DFT results

According to Meep, on r2SCAN, K₁₄TlY₁₀Sc₅S₃₀ (C2, monoclinic) (gap: own, wavelength: 193, period: 100, width: 30, height: 150) has a wire-grid extinction ratio at 193 nm of 36.5 dB and a wire-grid transmittance at 193 nm of 27 %.